Computed values

a mean-field microkinetic model on RPBE//rev-vdW-DF2 (worse than guessing on published processes) gives thermal ALD of Rh on Rh(111) from [RhCl(PF3)2]2, then CH3CH(CH3)OH (doses: 10 Pa for 2 s then 100 Pa for 10 s, with 5 s purges) (remark: this model missed its lab check; no growth of Rh; that may be false, as this functional puts deposition too far uphill) a net Rh GPC at 100 °C of 0.00 atoms/nm² and a net Rh GPC at 200 °C of 0.00 atoms/nm². r2SCAN+rVV10//rev-vdW-DF2 gives Al(C2H5)3Cl(ads) → Al(C2H5)2Cl(ads) + C2H5(ads) on Al-terminated theta-CuAl2(001) (remark: this method puts whole depositions too far uphill) an energy of reaction with all species adsorbed separately of -0.57 eV. rev-vdW-DF2 gives bilayer MoSe2 (0° twist, sliding from AbA BcB to AbA CaC) (at -1% biaxial strain, sites lettered from the bottom, anions in capitals) (remark: not checked against measurements) a lattice constant (fixed at the monolayer value under this strain) of 3.261 Å, a change in the electrostatic potential jump, upper minus lower vacuum of 101.5 mV, a 2D switchable OOP polarization (half the absolute change in dipole moment per area) of 0.450 pC/m, a C11 (2D, monolayer) of 124.6 N/m and a C12 (2D, monolayer) of 26.4 N/m. transition-state theory on ωB97M-V//PBE0-D3(BJ) gives the gas-phase reaction SiMe3(NMe2) → SiHMe3 + MeN=CH2 (remark: not checked against measurements) a log10 of the high-pressure-limit rate constant in s⁻¹ at 200 °C of -24.9, a log10 of the high-pressure-limit rate constant in s⁻¹ at 300 °C of -18.2 and a log10 of the high-pressure-limit rate constant in s⁻¹ at 400 °C of -13.6. transition-state theory on rev-vdW-DF2//r2SCAN+rVV10 predicts that the reaction Hf(NMe2)4 → C8H23HfN4* + H* (by C-H scission; Hf(NMe2)4 = tetrakis(dimethylamido)hafnium) at a full inhibitor layer of trichloro(propyl)silane (bound by Si(nPr)Cl3 → SiC3H7Cl* + 2 Cl*; 1.3 per nm²) on bare ruthenium(0001) (1.57 nm² cell, gas at 10 Pa) (remark: not checked against measurements; with estimated vibrations) has an activation energy for reaction out of the adsorbed state from the Arrhenius equation at 250 °C of 0.39 eV, a log10 of the rate constant from the adsorbed state in s⁻¹ at 250 °C of 9.3, a log10 of the reverse rate constant in s⁻¹ at 250 °C of 5.4 and a lg of the reactive collision probability at the surface at 250 °C of -0.7. DFT-HSE06 predicts that the point defect Sn(As) in α-diarsenic triselenide (on the 4e site with 3 Se neighbours at a mean 2.42 Å) (remark: a charge may not be stable; not checked against measurements) has a trap level E_t − E_v (1+/0) of 0.74 eV, a trap depth E_c − E_t (1+/0) of 1.31 eV, a trap level E_t − E_v (0/1-) of 0.85 eV and a trap depth E_c − E_t (0/1-) of 1.21 eV. DFT-PBEsol predicts that Cd3Y (Fm-3m) (r2SCAN structure) has a ρ₀ × λ, isotropic constant electron mean free path of 15.3 ×10⁻¹⁶ Ω m². RPBE-D3//r2SCAN+rVV10 predicts that WF6 on H-terminated 4H-SiC(0001), all top-layer Si dangling bonds capped by H (coverage 1.02 per nm², intact) (remark: not checked against measurements) has a binding energy to the surface (negative if bound) of -0.25 eV. rev-vdW-DF2//r2SCAN+rVV10 predicts that the reaction In(CH3)3(g) + H* → In(CH3)2* + CH4(g) (exchange with a surface group; the molecule's C atom bonds to the surface group's H atom, and the rest of the molecule stays on the surface) at a surface Al atom on hydrogen-terminated AlN(0001) surface (H on three top atoms in four, 1.00 nm² cell) (remark: not checked against measurements; other bonds change too) has an energy change on going from the separated reactants to the separated products of -2.97 eV. PBEsol on r2SCAN+rVV10 geometries predicts that a short-circuited thin-film capacitor of (001)-oriented P4mm PbTiO3 contacted by the IrO2 planes of two SrIrO3(001) electrodes (17 cation planes thick, ending in PbO, cubic perovskite SrIrO3 strained to fit the film, abrupt single-domain model) (remark: not checked against measurements; a band edge is near the Fermi level in r2SCAN+rVV10, so carriers may spill into the film) has an electric field in the film perpendicular to the interfaces (positive in the polarisation direction) of -3.0 MV/cm. DFT-r2SCAN gives an O atom (bonded to 1 In, 1 Ga and 1 Zn; 3.10 Å from the defect) at an O vacancy (charge 0; the missing O was bonded to 1 Ga and 2 Zn; nearest metals Ga at 1.5 Å, Zn at 1.6 Å, Zn at 1.7 Å, Zn at 3.2 Å and Ga at 3.3 Å) in amorphous phase of In-Ga-Zn-O with 1:1:2 cation stoichiometry (remark: not checked against measurements; a learned potential made the glass; with the core hole its sign may differ) an O 1s binding energy shift without final-state effects, relative to the O average in the defect-free film of -0.39 eV and an initial-state O 1s core-level binding energy shift relative to the same atom in the defect-free structure of 0.09 eV. r2SCAN ΔSCF on r2SCAN+rVV10 geometries predicts that an O atom (bonded to C, and to Si of the surface) of intact adsorbed MeCHO on SiO2 (amorphous, dried, strained and exposed Si, free OH: 1.4/nm²) (coverage 0.69 per nm²) (remark: not checked against measurements; one small patch, and a learned potential made the glass; the surface is metastable, as it has a lower form; at best metastable, as a reacted form is lower) has an initial-state part of the O 1s shift (relative to O bonded to C in gaseous MeCHO) of 3.48 eV. PBEsol ΔSCF on r2SCAN+rVV10 geometries predicts that a surface Al atom (bonded to 6 Ru and 4 Al, and to Cl and Si of the adsorbate; level with the adsorbate-free surface's top heavy atom) beside reacted SiCl2 (split into ClSi (on Al and Ru) and Cl (on Al and Ru)) on bare RuAl(110) (coverage 1.00 per nm²) (remark: its lab check passed, but had no case like this; its calibration, in a metal, may not carry over; other products may be lower) has an Al 2p3/2 binding energy (referenced to the Fermi level, calibrated to one measured line) of 72.62 eV. scalar-relativistic MP2 gives an isolated neutral Fe–Ag atom pair (lowest electronic state found, relative to the separate atoms) (remark: not checked against measurements; less sure, as one determinant describes the pair poorly) an interaction energy at a separation of 1.4 Å of 22.44 eV, an interaction energy at a separation of 2 Å of -0.101 eV and an interaction energy at a separation of 2.2 Å of -1.153 eV. r2SCAN+rVV10 predicts that gallium-doped Hf0.5Zr0.5O2 in the polar Pca2_1 phase, Ga on 6.25% of cation sites with compensating V_O on 1.56% of O sites ((001) film at -3% biaxial strain, one quasi-random Hf15Zr15Ga2O63 cell, uniform polarization reversal with oxygen crossing the cation planes, through Pbcm) (remark: not checked against measurements) has an energy barrier for polarization reversal of 100.9 meV per formula unit, an energy of the polarization-reversed state with respect to the starting state, for a fixed dopant arrangement of 10.1 meV per formula unit and a switched charge density along c divided by two (P_s) of 69.1 μC/cm2. LAK + Landauer transport predicts that F at the Σ11 (113)[1-10] symmetric tilt grain boundary in bcc Mo (interstitial, 1.01 solute atoms per nm²) (remark: the same calculation in r2SCAN missed its lab check on pure metals' clean boundaries; may not be converged) has a solute contribution to the specific grain boundary resistance of 0.067 fΩ m², a Sharvin-corrected specific resistance of 0.977 fΩ m², an average probability of electron reflection of 53.5 % and a G/A (Landauer) of 0.5470 ×10¹⁵ S/m². DFT-r2SCAN gives a Zn atom (neighbours O at 1.99, 2.01, 2.03 and 2.18 Å; nearest metal Ga at 3.15 Å; 2.03 Å from the defect) at an O vacancy (charge +1; the missing O was bonded to 2 Ga and 1 Zn; nearest metals Ga at 1.8 Å, Zn at 2.0 Å, In at 2.5 Å, Ga at 3.0 Å and Zn at 3.2 Å) in amorphous phase of In-Ga-Zn-O with 2:3:1 cation stoichiometry (remark: not checked against measurements; a learned potential made the glass; it may ionize in a larger cell; the isotropic part lacks core polarization; this form is never the stable one in HSE06) a ⁶⁷Zn isotropic hyperfine parameter A_iso of 71.6 MHz, a principal value of A(⁶⁷Zn) with the smallest magnitude of 67.8 MHz, a ⁶⁷Zn hyperfine coupling A_yy (intermediate-magnitude principal value) of 69.2 MHz and a largest-magnitude ⁶⁷Zn A-tensor principal component of 77.8 MHz. DFT (LDA) gives polar orthorhombic (Pca21) ZrO2 with N on 1.56% of the anion sites and F on 1.56% of the anion sites (stress-free, Zr32O62NF cell) (remark: not checked against measurements) a VRH bulk modulus of 226 GPa and a shear modulus G (VRH) of 109 GPa. harmonic transition-state theory on optB88-vdW//rev-vdW-DF2 gives the reaction NH2* + NH* → NH3* + N* on N/Ti-terminated TiN(100) (remark: the same calculation in rev-vdW-DF2 missed its lab check on barriers; a lower minimum than the products' lies just after the saddle) a log10(k_rev/s⁻¹) at 300 °C, per site at unit coverages of 11.5. rev-vdW-DF2 predicts that WI4_ads on tungsten (110) (remark: this method missed its lab check; some starts fell apart, so it may be short-lived) has a ΔE_ads (negative for stable adsorption) of -7.26 eV and a formation energy referenced to solid W and gas-phase HI and H2 of -7.42 eV. r2SCAN-D4//ωB97X-D3(BJ) predicts that the gas-phase dissociative ionization e⁻ + WCp(NO) → W(NO) + Cp⁺ + 2 e⁻ (remark: not checked against measurements; a ground state's spin is unsure) has a thermodynamic threshold energy at 0 K of 12.31 eV. TASK on r2SCAN geometries gives Ga-doped SiGe (F-43m, 8.7×10²⁰ cm⁻³, 3.7% of Ge sites substituted) (ordered alloy, periodic array of neutral dopants, at the undoped r2SCAN lattice, no spin-orbit coupling) (remark: the same calculation in HSE06 missed its lab check) a calculated doping-induced band gap change between the host-like band edges of -0.074 eV. DFT-r2SCAN predicts that β-LiPb (Pm-3m) (r2SCAN structure) (remark: the lattice has imaginary phonons at 295 K in one or more functionals) has a ballistic-limit conductance per cross-sectional area, current crossing the (001) plane of 0.786 ×10¹⁵ S/m², a ballistic-limit conductance per cross-sectional area, current crossing the (110) plane of 0.905 ×10¹⁵ S/m² and a ballistic-limit conductance per cross-sectional area, current crossing the (111) plane of 0.992 ×10¹⁵ S/m². DFT-HSE06 gives interstitial H in a stack of amorphous Al2O3 sandwiched between Mo(110) electrodes, with an excess of 6.2 O per nm² (5.0 Å from the electrode's outer plane at interface 1, in the amorphous Al2O3, 8.9×10¹³ per cm²) (remark: one site in one model) a number of electrons transferred from the defect to the electrode (Bader) of 0.32, a nearest-neighbor distance of the H atom, to O of 0.970 Å and a net atomic charge of H from Bader analysis of 0.62 e. PBEsol on r2SCAN+rVV10 geometries predicts that rutile TiO2 ((111) film strained 25% of the way to the lattice of RuO2, space group C2/m, the ideal rutile cell's axes a ≤ b) (remark: this method missed its lab check; its symmetry isn't settled) has an optical dielectric constant along the a axis of 7.41, an ε_∞ (E ∥ b) of 7.41 and an ε_∞ (E ∥ c) of 8.81. DFT-r2SCAN predicts that the point defect H(i) in CuAu-I ordered GaInAs2 (P-4m2) (In and Ga in alternate (001) planes (the real alloy is mostly random), charge +1, Cs symmetry, atom: the defect's H, with 1 As as neighbours) has an ω_E (stiffest axis, all other atoms clamped) of 1997 cm-1, an Einstein wavenumber along the intermediate principal axis (all other atoms fixed) of 455 cm-1 and an Einstein-oscillator wavenumber ν̃_E for one atom vibrating along its axis of smallest force constant in an otherwise rigid lattice of 399 cm-1. transition-state theory on r2SCAN+rVV10 gives the reaction [C2H5O]* + Ru(tmm)(CO)3 → [C2H5O]Ru(tmm)(CO)2* + CO (Ru(tmm)(CO)3 = tricarbonyl(trimethylenemethane)ruthenium) at a full inhibitor layer of ethanol (bound by EtOH + OH* → C2H5O* + H2O; 5.9 per nm²), less one molecule per cell, on amorphous HfO2 with 6.7 OH per nm² (1.19 nm² cell, gas at 10 Pa) (remark: not checked against measurements; a higher saddle may lie on the way; from a constrained structure, not a true saddle; one patch of a glass that a learned potential made; the constraint may raise the top; with estimated vibrations) a log10 of net reaction events per site per second at 150 °C, disregarding competing reactions of -32.3, a log10 of net reaction events per site per second at 250 °C, disregarding competing reactions of -26.3 and a log10 of net reaction events per site per second at 350 °C, disregarding competing reactions of -22.1. DFT-r2SCAN predicts that O_i point defect near the interface of a-SiO2 on a-InGaZnO4 (1.6 Å into the amorphous SiO2 from interface 2, bonded to 2 O at charge +2, bonded to 2 Si at charge -2) (remark: one site in one model; shallow levels aren't counted; the defect moves or rebonds away from this site) has a lowest-formation-energy charge state with the Fermi level at the valence band edge of amorphous InGaZnO4 of 0.00 e and a defect charge state with the Fermi level at the conduction band edge of amorphous InGaZnO4 of -2 e. PBEsol on r2SCAN geometries gives the point defect Mn(Al) in titanium trialuminide (I4/mmm) (the lowest of the inequivalent sites) (remark: not checked against measurements) a solution energy of Mn relative to bulk Mn and bulk Al of 1.16 eV. rev-vdW-DF2 with HSE06 band edges gives Ce on Ga's site in ZnInGaO4 (R3m) (with the pure elements as reservoirs) (remark: not checked against measurements) an energy of defect formation with the Fermi level at the gap centre of -3.20 eV and a q minimizing the formation energy E_f(q) at E_F = E_g/2 above the VBM of 1 e. DFT-r2SCAN gives Mg solute at the Σ3 (111)[1-10] STGB in fcc Cu (one solute atom per 0.66 nm²) (remark: only its sign was checked against measurements) a Rice-Wang change in cleavage work per impurity atom (negative when embrittling), impurity at its minimum-energy site on either cleaved surface of -0.60 eV and a ΔW_sep per unit area with the solute on its preferred fracture surface, at the most stable site of -0.14 J m-2. HSE06 ΔSCF on r2SCAN geometries predicts that the (H(i)–C(O)) defect complex in monoclinic zirconium(IV) oxide (charge -1, on the O site with 4 Zr at 2.15 to 2.27 Å, atom: O with 4 Zr at 2.11 to 2.34 Å, 2.7 Å from the defect) (remark: such values missed their lab check) has an O 1s binding energy shift with respect to the corresponding site in the pristine bulk of -0.35 eV and an O 1s XPS chemical shift vs. the mean of all oxygen sites in the defect-free crystal of -0.10 eV.